DFT results

compound & symmetry & case & functional & remark & electron affinity [eV] & experiment \\
\hline
MgCN2 & R-3m & (10-10) face, t_film = 5.6 Å & HSE06 & doubtful: the cells may differ in a second way, such as a distortion that only some of them made, so their differences needn't come from the stated change & 3.55 & - \\
SnO2 & Pnma & (001) surface, 11.3 Å film & HSE06 & - & 6.20 & SnO2 (P42/mnm): electron affinity 4.8 eV \\
Zn3SSe2 & I-4m2 & (100) face, t_film = 5.9 Å & HSE06 & - & 3.32 & - \\
AuCoF6 & P-1 & sheet, 2 layers & rVV10 & - & 7.65 & - \\
MgZn5O6 & C2/m & (100) face, t_film = 6.4 Å & r2SCAN & - & 3.68 & - \\
CsH & P63/mmc & (10-10) face, t_film = 14.9 Å & HSE06 & - & 0.42 & - \\
Cd2HgSSe2 & Cmc21 & (110) surface, 12.8 Å film & r2SCAN & - & 4.50 & - \\
AmOCl & P4/nmm & (101) face, t_film = 13.6 Å & PBEsol+U & - & 4.07 & - \\
NaBaAgSnSe4 & I-4 & (100) surface, 11.1 Å film & PBEsol+D3(BJ)+SOC & - & 4.14 & - \\
In4GaAsSb4 & I-4m2 & (100) surface, 9.0 Å film & PBEsol & - & 4.04 & - \\
Sb2OS2 & Cmc21 & (100) face, t_film = 5.8 Å & r2SCAN & doubtful: the cells may differ in a second way, such as a distortion that only some of them made, so their differences needn't come from the stated change & 4.41 & - \\
CsHg2GaTe4 & I222 & (001) surface, 14.1 Å film & HSE06 & - & 3.54 & - \\
PbSnSSe & R3m & (11-20) face, t_film = 4.2 Å & HSE06 & doubtful: the cells may differ in a second way, such as a distortion that only some of them made, so their differences needn't come from the stated change & 3.13 & - \\
PbTe & - & (11-20)-oriented film, around 11 Å in thickness & HSE06 & - & 4.23 & - \\
A-type Y2O3 & - & (10-11) face, t_film = 22.1 Å & HISS & - & 0.99 & Y2O3 (Ia-3): electron affinity 1.84 eV \\
Cs2AgNbS4 & Fddd & (010) face, t_film = 14.1 Å & HSE06 & - & 2.47 & - \\
SrWO4 & P2/c & (010) face, t_film = 17.3 Å & HSE06 & - & 3.05 & - \\
RbCl2F & Cm & (010) surface, 9.2 Å film & LDA & - & 3.87 & - \\
ordered Cd0.5Hg0.5S & I-42d & (110) face, t_film = 4.1 Å & PBEsol & - & 4.12 & - \\
α-Sn & Fd-3m & (311) surface, 7.9 Å film, hydrogen-capped & r2SCAN+rVV10 & - & 3.80 & - \\
ordered In0.4Al0.6P0.2As0.8 & Cm & (010) face, t_film = 4.1 Å & PBEsol & - & 3.71 & - \\
InAsF6 & R-3 & (11-20) face, t_film = 15.2 Å & r2SCAN+SOC & - & 3.77 & - \\
Ba2HfOS3 & Immm & (010) face, t_film = 7.5 Å & r2SCAN+D3(BJ) & - & 2.46 & - \\
Mg4VO5 & I4/m & (001) surface, 4.2 Å film & N12-SX & not the ground state & 1.34 & - \\